When Ru48W12C40 with an amorphous structure (generated by melt quenching) is calculated with r²SCAN on PBEsol geometries (remark: some light atoms bonded to each other; a learned potential made the glass), the approximate Ru contribution to the projected density of states at the Fermi level is 80 %, the approximate W contribution to the projected density of states at the Fermi level is 14 % and the approximate C contribution to the projected density of states at the Fermi level is 6 %.

When an Al atom (bonded to 4 As at 2.44 to 2.47 Å; 3.2 Å from the defect's centre; 3.5 Å into the Al0.25Ga0.75As from the interface) at interstitial H (charge +1; 5.6 Å into the Al0.25Ga0.75As from the interface) in a stack of pseudomorphic Al0.25Ga0.75As on GaAs(001) is calculated with r²SCAN ΔSCF on HSE06 geometries (remark: atoms' shifts narrowly missed their lab check; one small model of the interface; the alloy is an ordered stand-in; the frozen core made Al's shifts 12% off in test molecules), the Al 2p core-level shift (CLS) from the mean binding energy inside the Al0.25Ga0.75As in the absence of the defect is 0.29 eV.